{"compound": "rhombohedral KNbO3", "space_group": "R3m", "system": "+2% biaxial strain in the (0001) plane, other dimensions held", "method": "DFT-PBE", "electron effective mass m* [m_e]": 1.98}
{"compound": "Ge5SnN8", "space_group": "#166", "method": "DFT-PBE", "electron effective mass m* [m_e]": 0.17}